orthorhombic Cu$_3$Ru (Cmmm, no. 65); HSE; Debye characteristic temperature from elastic data 377.2 K